Calculated properties

Task: estimate the DFT (r2SCAN) result for Hg2Ni2SF6 (No. 227).
Answer: largest atomic magnetic moment 1.72 μ_B, saturation magnetization 0.00 T and energy advantage of parallel spin alignment over the best alternative arrangement -23 meV per magnetic atom

Task: estimate the hybrid DFT (HSE06) result for VO2 (vanadium dioxide) (No. 61).
Answer: calculated direct gap E_g^dir 1.89 eV and ρ_calc 4.53 g/cm3
When VO2 (P21/c) is measured, the density is 4.65 g/cm³.

Q: What does DFT-PBE give for RhPS4 (No. 12)?
A: The net magnetic moment μ is 0.0 μB/atom.

Q: What does PBEsol+DMFT at 600 K with a fixed double counting, paramagnetic give for VSeS (No. 11) (double counting: fixed, kelvin: 600)?
A: The DMFT spectral gap in the paramagnetic state is 0.0 eV, the m*/m_band (DMFT) is 1.7, the DMFT Sommerfeld coefficient C_el/T per formula unit is 17.3 mJ/(mol K²), the largest screened local moment along one axis from paramagnetic DMFT is 0.7 μ_B and the maximum DMFT instantaneous local moment √⟨m_z²⟩ is 1.91 μ_B.

Task: estimate the r2SCAN+D4 result for Cl2O (dichlorine monoxide) (No. 141).
Answer: mean atomic volume 22 Å³ per atom

Task: estimate the r2SCAN+U result for SrCrAcO4 (No. 107).
Answer: largest atomic magnetic moment 2.35 μ_B, saturation magnetization 0.00 T and energy advantage of parallel spin alignment over the best alternative arrangement -76 meV per magnetic atom

Q: What does DFT (r2SCAN) give for Sr4Ti2Sb2O11 (No. 87)?
A: The net magnetic moment μ is 0.0 μB/atom.

Q: What does rev-vdW-DF2 give for rucklidgeite (PbBi2Te4)?
A: The mean atomic volume is 34 Å³ per atom.

Task: estimate the r2SCAN+U result for Ag2Mn3Cl8 (R-3m).
Answer: ΔE_f -1.3 eV per atom

Q: What does r2SCAN, harmonic give for Cs2RbNpO5 (P4/mmm)?
A: The r2SCAN wavenumber of the lowest Γ-point optical phonon (negative when imaginary) is 19 cm-1, the r2SCAN frequency of the highest-lying Γ phonon before the LO-TO correction is 705 cm-1, the lowest r2SCAN vibrational frequency among modes that double the unit cell (negative for an imaginary mode) is 20 cm-1, the r2SCAN most negative phonon frequency (0 if no imaginary modes) is 0 cm-1, the maximum phonon wavenumber at the r2SCAN level is 737 cm-1 and the centre of gravity of the r²SCAN vibrational density of states is 225 cm-1.

Task: estimate the HSE06+D3 result for CdI2-type germanium disulfide (spin polarisation off).
Answer: calculated E_g 1.5 eV
As measured, GeS2 (amorphous) has an optical gap of 3.07 eV.

Q: What does r2SCAN+rVV10 give for MoHg2P2S2 (No. 156)?
A: The mean atomic volume is 21 Å³ per atom.

Q: What does HSEsol give for CuBeAs (No. 216)?
A: The calculated direct gap E_g^dir is 1.94 eV, the ρ_calc is 5.83 g/cm3 and the decomposition energy (negative if stable) is 109 meV/atom.

Task: estimate the PET-OMAD, quasi-harmonic to first order (on a structure that the potential relaxed and DFT didn't) result for HfTiO4 (P2/c).
Answer: α_L (directional avg., 300 K, ML potential) 9.5 ppm/°C, average linear CTE (300–1000 K, MLIP) 11.1 ppm/°C and thermodynamic Grüneisen parameter at 300 K computed with a machine-learned interatomic potential 1.84

Task: estimate the r2SCAN+rVV10 result for LiSrMgN2 (No. 156).
Answer: ρ_calc 3.57 g/cm3, decomposition energy (negative if stable) 210 meV/atom, cohesive energy (E_coh) 3.57 eV per atom and DOS(E_F) 0.47 per eV per atom

Task: estimate the r2SCANh result for BiCdO2Br (No. 63).
Answer: calculated direct gap E_g^dir 3.11 eV, ρ_calc 7.45 g/cm3 and decomposition energy (negative if stable) 53 meV/atom

Q: What does PBE-1/2 on O 2p and S 3p give for Lu2O2S (lutetium oxysulfide) (No. 164) (shells: O 2p S 3p)?
A: The E_g^dir − E_g (PBE-1/2 on O 2p and S 3p) is 0.06 eV.

Q: What does DFT (r2SCAN) give for Sc4Sn3S12 (No. 10)?
A: The net magnetic moment μ is 0.0 μB/atom.

Task: estimate the DFT (r2SCAN) result for Ca3CuO2F4 (No. 123).
Answer: mean atomic volume 13 Å³ per atom

Task: estimate the r2SCAN+rVV10 result for LaMg2RuO6 (No. 12).
Answer: ΔE_f -2.5 eV per atom

Q: What does HSE06+D3 give for PdSeS (No. 19)?
A: The calculated E_g is 0.8 eV.
When PdSeS (PdS2 type) is measured, the band gap is 0.65 eV.

Q: What does LAK give for RbBeP (P63/mmc)?
A: The net magnetic moment μ is 0.0 μB/atom.

Task: estimate the DFT (r2SCAN) result for NaCrTe2 (No. 164).
Answer: ρ_calc 5.20 g/cm3, decomposition energy (negative if stable) -48 meV/atom and cohesive energy (E_coh) 3.04 eV per atom

Q: What does DFT (r2SCAN) give for ScRhBi (No. 62)?
A: The net magnetic moment μ is 0.0 μB/atom.